First-principles data

Compound & System & Method & Remark & Ionization potential [eV] \\
\hline
InGaSe2 & sheet & HSE06 & doubtful & 6.56 \\
cadmium chloride & 2D sheet, two monolayers in the same orientation, chlorine above chlorine & PBE+D3(BJ) & - & 7.98 \\
HgGeSe$_2$ & 2D sheet, bilayer, 180° twist, Se on top of Se & LDA & doubtful & 5.72 \\
WSTe & 2D sheet, 180°-twisted bilayer, S-on-W stacking & r²SCAN & doubtful & 3.14 \\
SnS2 & sheet, two layers, turned 180°, S over Sn & PBEsol+D3(BJ) & - & 7.04 \\
gallium selenide & 2D sheet, two monolayers in the same orientation, selenium above gallium & rev-vdW-DF2 & - & 5.69 \\
indium monoselenide & 2D sheet, bilayer, 180° twist, Se on top of Se & rev-vdW-DF2 & - & 5.95 \\
PbHgTe$_2$ & 2D sheet, bilayer, parallel stacking, Te above a hollow site & HSE06 & doubtful: the k-mesh, or the interpolation on it, may be too coarse & 5.13 \\
platinum dioxide & 2D sheet, bilayer, 180° twist, O on top of O & LDA & - & 6.93 \\
zirconium disulfide & 2D sheet, two monolayers in the same orientation, sulfur above zirconium & LDA & - & 6.51 \\
GeSb$_2$S$_4$ & 2D sheet & LDA & doubtful & 5.31 \\
WS2 & sheet, two layers, turned 180°, S over W & PBEsol0 & - & 6.04 \\
Y2Te2Se & sheet, two layers, parallel, Te over Y & HSE06 & - & 6.21 \\
gallium(II) sulfide & 2D sheet, two monolayers in the same orientation, sulfur above sulfur & PBE+D3 & - & 6.11 \\
InGaS$_2$ & 2D sheet, bilayer, 180° twist, S on top of S & HSE06@PBE & doubtful & 6.93 \\
SbGaSe$_2$S & 2D sheet, two monolayers in the same orientation, selenium above selenium & r²SCAN+rVV10 & doubtful & 5.38 \\